Calculated properties

[r2SCAN meta-GGA] InPd5As (space group P4/mmm), (001) surface: r2SCAN energy change on adsorption of H2S without dissociation = -0.51 eV
[a hydrogen-like model (on r2SCAN's band mass)] Sc2Se2S (space group C2/m), Zn_i (remark: a hydrogen-like estimate): donor ionization energy = 0.01 eV, energy separation between the deepest defect level and the nearest band edge = 0.05 eV
[HSE06 hybrid DFT] Sr4Sb2Te (space group I-42d): magnetic moment = 0.00 μ_B/atom
[r2SCAN+rVV10] fcc strontium, (100) surface: surface formation energy = 0.43 J m-2
[r2SCANh] Al35SiAs18P18 (space group Pm): volume = 21.5 Å³/atom
[r2SCAN meta-GGA] Ga7NiSi8O28 (space group P1), (001) surface: surface formation energy = 1.23 J m-2
[r2SCAN+rVV10] TaCd7Hg8Te8S8 (space group P1) (remark: the magnetic order is undecided): highest magnetic moment on any atom = 0.85 μ_B, saturation magnetisation μ_0M_s = 0.00 T, abs(P(EF)) = 0.00 %, energetic preference for ferromagnetism over the lowest-lying alternative ordering = -2 meV per magnetic atom
[r2SCAN, against HSE06's band edges] LaAl3O6 (space group C2/c), interstitial Br: donor ionization energy = 3.78 eV, acceptor charge transition level referenced to the VBM = 1.93 eV, energy separation between the deepest defect level and the nearest band edge = 1.93 eV
[r2SCAN meta-GGA] TiDyKO4 (space group Pbcm): density ρ = 5.55 g/cm^3, decomposition energy (negative if stable) = -5 meV atom⁻¹
[r2SCAN+rVV10] tungstia (space group R3c): bulk modulus B0 = 47 GPa; vs observed: WO3 (P21/c): bulk modulus 27 GPa
[r2SCAN meta-GGA] h-RuHfP: E_f = -1.14 eV atom⁻¹
[r2SCAN meta-GGA] YScO4 (space group Cm), (010) surface: surface formation energy = 1.37 J m-2
[r2SCAN+rVV10] BiAl2As (space group I-42d): E_f = -0.26 eV atom⁻¹
[DD-r2SCANH with spin-orbit coupling] In3ScS6 (space group I41/amd): Eg^dir − Eg (DD-r2SCANH) = 0.08 eV
[r2SCAN+rVV10] Zn2Au2Ba (space group P4/nmm): E_f = -0.52 eV atom⁻¹
[r2SCAN meta-GGA] Ag4Ge (space group I4/m): E_f = 0.11 eV atom⁻¹